Calculated properties

compound; space group; method; E_f [eV/atom]; observed
Y2Mn3P4; Pnma; r2SCAN+rVV10; -1.1; -
AlSe; P63/mmc, no. 194; r2SCAN+rVV10; -0.8; -
Ir2VO7; Pnma, no. 62; r2SCAN+rVV10; -1.4; -
La3CuS5; P63cm; rev-vdW-DF2; -2.0; -
ZrCoNi2P; Pmm2, no. 25; r2SCAN+rVV10; -0.7; -
CaLaN; P4/nmm, no. 129; r2SCAN+rVV10; -1.0; -
Ta4B3; Cmcm, no. 63; r²SCAN; -0.8; -
LaHfSbO6; P21/m, no. 11; r2SCAN+rVV10; -3.0; -
rutile-type ZrO2; P42/mnm; r2SCAN+U; -3.8; ZrO2 (baddeleyite, P21/c): formation enthalpy -258.2 kcal/mol
MgZrTe3; C2/m, no. 12; r2SCAN+rVV10; -0.9; -
Hf2GeO2; P-1, no. 2; r²SCAN; -2.5; -
W3Be4B4; Immm, no. 71; r²SCAN; -0.1; -
Sc4Ni2In3Si; Pmm2; r²SCAN; -0.6; -
PrYCr4Si4; P4/mmm; r²SCAN; -0.5; -
CaCuAs; P4/nmm; r²SCAN; -0.9; -
HfFeSi3; Cmmm, no. 65; r²SCAN; -0.4; -
Au2Ir2Te5; P21/m, no. 11; r2SCAN+rVV10; -0.2; -
Sc3Co2Pd4Sn3; I4/mmm, no. 139; LDA; -0.8; -
BiNbO4; R3, no. 146; SCAN; -2.1; -
Gd2TaO5; P63/mmc; r²SCAN; -3.2; -
Hf2TiN4; Pnma, no. 62; r²SCAN; -1.8; -
Ni7S16; R-3; r²SCAN; -0.4; -
FeTiO3; P-1, no. 2; r2SCAN+U; -2.6; FeTiO3 (ilmenite, R-3): formation enthalpy -1236.6 kJ/mol (298 K)
CsAg2F5; C2/c, no. 15; r²SCAN; -1.8; -